Computed values

Hf3TiC4 [Pm-3m] was studied in PBEsol, where its VRH Poisson's ratio equals 0.201, its polycrystalline P-wave velocity equals 6.735 km s⁻¹, its S-wave velocity of the polycrystalline material equals 4.120 km s⁻¹ and its θD from elastic constants equals 596.4 K.
Experimentally, CsPbCl3 (Pm-3m) has a Poisson's ratio of 0.373 (cubic perovskite, single crystal, 323 K, isotropic Hill average from single-crystal elastic constants, ultrasonic pulse), a longitudinal speed of sound of 2.594 km/s (cubic perovskite, 323 K, isotropic Hill average from single-crystal constants, pulse ultrasonic elastic constants), a transverse speed of sound of 1.166 km/s (cubic perovskite, single crystal, 323 K, isotropic Hill average from single-crystal elastic constants, ultrasonic pulse) and a Debye temperature of 119 K (cubic perovskite, single crystal, 323 K, from elastic constants, isotropic Hill average from single-crystal elastic constants, ultrasonic pulse). Within r2SCAN, cubic cesium lead trichloride is found to have a VRH Poisson's ratio of 0.316, a polycrystalline P-wave velocity of 3.101 km s⁻¹, a S-wave velocity of the polycrystalline material of 1.609 km s⁻¹ and a θD from elastic constants of 161.5 K.
Within PBEsol, cubic ordered NaTa0.5Nb0.5O3 [Fm-3m] is found to have a VRH Poisson's ratio of 0.265, a polycrystalline P-wave velocity of 7.891 km s⁻¹, a S-wave velocity of the polycrystalline material of 4.463 km s⁻¹ and a θD from elastic constants of 640.4 K.
In experiments on CaTiO3 (Pnma), the Debye temperature is 750 K. In experiments on CaTiO3 (perovskite, Pnma), the Poisson's ratio is 0.25, the longitudinal speed of sound is 8.84 km/s (isotropic aggregate) and the transverse speed of sound is 5.07 km/s (isotropic aggregate). cubic calcium titanium oxide was studied in PW91, where its VRH Poisson's ratio equals 0.253, its polycrystalline P-wave velocity equals 9.045 km s⁻¹, its S-wave velocity of the polycrystalline material equals 5.201 km s⁻¹ and its θD from elastic constants equals 757.8 K.
As measured, PbTe (Fm-3m) has a Poisson's ratio of 0.28 (300 K, ultrasonic pulse-echo), a longitudinal speed of sound of 2900 m/s (NaCl type), a transverse speed of sound of 1610 m/s (rock-salt, ultrasonic) and a Debye temperature of 135.2 K (rocksalt, powder X-ray diffraction). rock-salt PbTe [Fm-3m] was studied in r²SCAN+rVV10, where its VRH Poisson's ratio equals 0.252, its polycrystalline P-wave velocity equals 3.148 km s⁻¹, its S-wave velocity of the polycrystalline material equals 1.812 km s⁻¹ and its θD from elastic constants equals 184.4 K.
Within r2SCAN, K2ReBr6 [Fm-3m] (on the lattice of K2ReCl6) is found to have a VRH Poisson's ratio of 0.330, a polycrystalline P-wave velocity of 3.638 km s⁻¹, a S-wave velocity of the polycrystalline material of 1.833 km s⁻¹ and a θD from elastic constants of 205.1 K.
Measurements on ZnS (F-43m) find a Poisson's ratio of 0.29 (sphalerite, CVD material), a longitudinal speed of sound of 5.36 km/s (sphalerite), a transverse speed of sound of 2.56 km/s (sphalerite) and a Debye temperature of 315 K (cubic, 300 K). zincblende zinc(II) sulfide [F-43m] was studied in PBE, where its VRH Poisson's ratio equals 0.296, its polycrystalline P-wave velocity equals 5.346 km s⁻¹, its S-wave velocity of the polycrystalline material equals 2.880 km s⁻¹ and its θD from elastic constants equals 351.7 K.
Experimentally, InP (F-43m) has a Poisson's ratio of 0.36, a Knoop hardness of 535 kgf/mm² (sphalerite, H15 load), a longitudinal speed of sound of 5.13 km/s (zincblende, 300 K), a transverse speed of sound of 3.1 km/s (zincblende, 300 K) and a Debye temperature of 424 K (sphalerite, 200 K, calorimetric, from heat capacity at the stated temperature). Within PBE, zincblende indium(III) phosphide is found to have a VRH Poisson's ratio of 0.276, a Vickers hardness (empirical model) of 4.795 GPa, a polycrystalline P-wave velocity of 4.726 km s⁻¹, a S-wave velocity of the polycrystalline material of 2.629 km s⁻¹ and a θD from elastic constants of 292.9 K.